Simulation summary

According to ωB97M-V//ωB97X-D3(BJ), the gas-phase dissociative ionization e⁻ + Zr(vinyl)Cl3 → Zr(vinyl)Cl2 + Cl⁺ + 2 e⁻ (remark: not checked against measurements) has a thermodynamic threshold (T = 0 K) of 17.87 eV.
At the LAK + defect scattering theory level, off-center F on Nb's site in columbium [Im-3m] shows a Δρ_0/c in the dilute limit of 6.47 μΩ cm per at.%.
According to BEEF-vdW on rescaled rev-vdW-DF2 geometries, N/RuAl(100) (Al-terminated surface) (nitrogen coverage of 1.4 nm⁻², most stable position) (remark: the same calculation in rev-vdW-DF2 missed its lab check on pure metals) has a N chemisorption energy (gas ref. NH3 − 3/2 H2, exothermic negative) of 0.32 eV.
According to collision-limit rate theory on PBE0-D3(BJ)//ωB97X-D3(BJ), the gas-phase ligand exchange TaF5 + TiCl4 → TaClF4 + TiCl3F (remark: not checked against measurements; no saddle was found, and the real rate may be far lower) has a decadic logarithm of an upper limit on the reaction rate constant in cm³ per molecule per second at 100 °C in the high-pressure limit of -9.9, a decadic logarithm of an upper limit on the reaction rate constant in cm³ per molecule per second at 200 °C in the high-pressure limit of -9.8, a decadic logarithm of an upper limit on the reaction rate constant in cm³ per molecule per second at 300 °C in the high-pressure limit of -9.7 and a decadic logarithm of an upper limit on the reaction rate constant in cm³ per molecule per second at 400 °C in the high-pressure limit of -9.7.
At the r²SCAN + transition-state theory level, oxygen vacancy, low-density amorphous InGaZnO4, 5.53 g/cc (168-atom model no. 2) (remark: a learned potential made the glass; not checked against measurements) shows a log10 D (cm²/s) at 100 °C, q = +2 of -26.4, a log10 D (cm²/s) at 200 °C, q = +2 of -21.4, a log10 D (cm²/s) at 300 °C, q = +2 of -18.2 and a log10 D (cm²/s) at 400 °C, q = +2 of -15.9.
According to scalar-relativistic r²SCAN, the Ti + La system (two neutral atoms in free space) (lowest electronic state found, unrestricted calculation) has a ⟨S²⟩ at 0.7 Å of 0.75, a ⟨S²⟩ at 0.8 Å of 0.75, a ⟨S²⟩ at 0.9 Å of 0.75, a ⟨S²⟩ at 1 Å of 0.76, a ⟨S²⟩ at 1.1 Å of 0.75 and a ⟨S²⟩ at 1.2 Å of 3.76.
According to ωB97M-V//ωB97X-D3(BJ), gaseous CoO2 (name: cobalt dioxide) (remark: not checked against measurements; unsure, as CCSD(T) disagrees; a ground state's spin is unsure; spin-contaminated; lacks the spin-orbit correction) has an adiabatic ionisation potential (AIP) for forming the rearranged cation of 8.90 eV.
According to DFT (r2SCAN), an O atom (bonded to 2 In and 1 Ga; 2.78 Å from the defect) at an O vacancy holding one H (charge -1; as H on metal; the missing O was bonded to 3 In; nearest metals In at 2.1 Å, In at 2.1 Å, In at 3.1 Å, In at 3.6 Å and Ga at 3.7 Å) in amorphous In-Ga-Zn oxide (In:Ga:Zn = 10:1:1) (remark: not checked against measurements; a learned potential made the glass; it may ionize in a larger cell; metals trap two of the electrons, and in HSE06 such forms are almost never as stable as charge +1; includes a lasting rearrangement of the glass; without the cell's charged background, about 0.2 eV higher per unit of positive charge; with the core hole its sign may differ) has an initial-state O 1s binding energy relative to the average for oxygen in the defect-free film of 0.13 eV and an O 1s BE shift (initial state only, same atom, defective minus pristine) of 0.09 eV.
At the LAK on r²SCAN geometries level, an In atom (bonded to 5 O; 3.42 Å from the defect) at interstitial H (charge -1; as a hydroxyl; nearest metals In at 2.6 Å, In at 2.6 Å, In at 3.2 Å, Ga at 3.2 Å and In at 3.3 Å) in indium gallium oxide (amorphous, 3 In per 1 Ga) (remark: such values missed their lab check, which had only other elements; a learned potential made the glass; it may ionize in a larger cell; metals trap two of the electrons, and in HSE06 such forms are almost never as stable as charge +1) shows an indium-115 quadrupolar coupling C_Q of 191 MHz.
At the DFT (r2SCAN) level, polar orthorhombic (Pca21) ZrO2 with Mg on 3.12% of the cation sites and compensating vacancies on 1.56% of the O sites ((001) film at 0% biaxial strain, one quasi-random Zr31MgO63 cell, single domain, axis 1 the long one and 3 along the polarization as counted from fluorite) (remark: not checked against measurements) shows an elastic constant C44 of 80 GPa, an elastic constant C55 of 74 GPa and an elastic constant C66 of 110 GPa.
At the HISS level, interstitial H near the a-Al2O3/a-InGa3Zn2O8 interface (1.9 Å from interface 1 in a-Al2O3, bonded to 1 O for q = +1 and to 1 Ga for q = -1) (remark: one site in one model; a metastable level in HSE06; the H stays a proton, with its electrons on the stack's own atoms; its depth differs with its charge; the same calculation in HSE06 missed its lab check) shows a defect level (0/-1) above E_V of a-InGa3Zn2O8 of 3.65 eV.
At the PBE0-D3(BJ) level, gaseous Li(MeCp) shows a dipole moment of 3.75 D, a HOMO energy, E_HOMO of -5.74 eV, a calculated HOMO-LUMO separation of 4.98 eV, an E_ZPVE of 294.9 kJ mol⁻¹, a standard molar entropy at 298 K of 321 J/(mol K) and a harmonic wavenumber of the strongest infrared band of 778 cm-1.
According to non-spin-polarized r²SCAN+rVV10//rev-vdW-DF2, the reaction SiHN(CH3)2* → N(CH3)2* + SiH* on hexagonal MoSi2(10-11) (remark: the same calculation in rev-vdW-DF2 missed its lab check; these minima needn't be the lowest) has a forward reaction barrier relative to the local minimum directly before the TS of 0.284 eV and a reverse activation energy relative to the adjacent product-side local minimum of 0.764 eV.
At the DFT (r2SCAN) level, boron solute at the Σ3[1-10](112) symmetrical tilt grain boundary in body-centered cubic molybdenum (area per solute atom of 0.73 nm²) (remark: not checked against measurements) shows a free-surface segregation energy from an interstitial site in bulk Mo (negative if bound), solute left where the cleavage finds it of -1.81 eV.
According to r²SCAN + Boltzmann transport with a constant mean free path, PdAsS [P2_13] (r²SCAN geometry) (remark: not checked against measurements) has an orbital MR (B ⊥ I, Bλ = 100 T nm, three-axis average) of 2.2 %, an orbital MR (B ⊥ I, Bλ = 1000 T nm, three-axis average) of 59 %, a three-axis-averaged longitudinal orbital magnetoresistance at Bλ = 100 T·nm of 0.73 % and a three-axis-averaged longitudinal orbital magnetoresistance at Bλ = 1000 T·nm of 14 %.
According to scalar-relativistic LDA, the Sb + Ta system (two neutral atoms in free space) (lowest-energy state found, with respect to the isolated atoms) (remark: not checked against measurements) has an interaction potential at an internuclear distance of 0.4 Å of 8160.3 eV, an interaction potential at an internuclear distance of 0.45 Å of 5620.9 eV, an interaction potential at an internuclear distance of 0.5 Å of 3992.4 eV, an interaction potential at an internuclear distance of 0.6 Å of 2167.7 eV, an interaction potential at an internuclear distance of 0.7 Å of 1237.1 eV and an interaction potential at an internuclear distance of 0.8 Å of 726.0 eV.
At the DFT (PBEsol) level, the band of the antisymmetric C-H stretch of CH3 bonded to Si (4 modes per cell) at the reacting site after the step O-H* + SiMe3Cl → O-SiMe2Cl* + CH4 on α-cristobalite SiO2(101) surface with 4.9 single silanol groups per nm² (A_cell = 1.6 nm²) (remark: not checked against measurements; the product may have lower forms) shows an I_IR per cell (E ⊥ surface) of 1.7 km/mol.
According to DFT (LDA), anatase TiO2 co-doped with 2 La and 1 W on Ti sites per 8 formula units (lowest-energy configuration found, zero stress) (remark: the same calculation in r2SCAN+rVV10 missed its lab check; the rutile cell is partly reconstructed; the anatase cell is probably only metastable; the anatase cell is partly reconstructed; these methods wrongly put other TiO2 phases below rutile) has a total energy with respect to the rutile phase of -127.2 meV per formula unit.
At the RPBE ΔSCF on r²SCAN+rVV10 geometries level, a surface Ni atom (bonded to 4 Si, and to C and Zn of the adsorbate; 0.2 Å above the adsorbate-free surface's top heavy atom) beside reacted ZnMe2 (split into CH3Zn (on Ni and Si) and CH3 (on Si)) on bare (010) surface of NiSi (space group Pnma, b < a and b < c) (adsorption density 0.89 nm⁻²) (remark: its lab check passed, but had no case like this; the thin slab distorts; the surface is metastable, as it has a lower form; its calibration, in a metal, may not carry over; other products may be lower) shows an E_B(Ni 2p3/2) (E_F = 0, calibrated to one experimental line) of 852.92 eV.
At the RPBE//rev-vdW-DF2 level, the reaction Ru(C6H6)(chd)* → Ru(chd)* + C6H6* on Ru(0001) (chd: 1,3-cyclohexadiene) (remark: this method puts whole depositions too far uphill) shows a ΔE_rxn (species adsorbed separately) of -1.95 eV.
According to ωB97M-V/SMD//B3LYP-D4, the aqueous cleavage of the Si-O bond of SiF3-OSi(NH2)3 (a cluster model of silicon oxynitride) by F⁻ (3 further explicit waters, etchant at 1 mol/L, an alternative to the lowest path found, associative path) (remark: this method missed its lab check; rough, as a constrained structure stands in for a saddle) has a Gibbs energy of activation at 25 °C taken as the largest increase from the reactants or any preceding minimum of 58.5 kJ mol⁻¹.
According to DFT (PBEsol), the band of the bend of NH bonded to Al and Hf (the lower in wavenumber of 2 such; one mode per cell) at the reacting site after the step N-H* + HfCl4 → N-HfCl3* + HCl on AlN(10-10), with one NH2 on each top Al and one H on each top N (0.9 nm² cell) (remark: not checked against measurements; the product may have lower forms; rough, from few k-points) has an IR intensity per cell summed over both in-plane directions of 85 km/mol.
At the r²SCAN ΔSCF on r²SCAN+rVV10 geometries level, a surface Ti atom (bonded to H and 8 Si; level with the adsorbate-free surface's top heavy atom) beside reacted HBr (split into Br (on Ti) and H (on Si and Ti)) on clean C54-TiSi2(001) (adsorption density 0.64 nm⁻²) (remark: its lab check passed, but had no case like this; the thin slab distorts; the surface is metastable, as it has a lower form; other products may be lower) shows a Ti 2p3/2 BE shift from the substrate signal of 0.51 eV, an initial-state Ti 2p3/2 chemical shift referenced to the substrate signal of 0.81 eV and a final-state relaxation term in BE(Ti 2p3/2) − BE(substrate Ti 2p3/2) of -0.30 eV.
According to rev-vdW-DF2, CH2NCH adsorbed on Si-terminated IrSi(011) (axes b < a < c) has a net QTAIM charge on the adsorbate of -0.69 e, an adsorption-induced work function change at a coverage of one adsorbate per 1.57 nm² of 0.03 eV and a highest-frequency harmonic mode of the adsorbate of 2969 cm-1.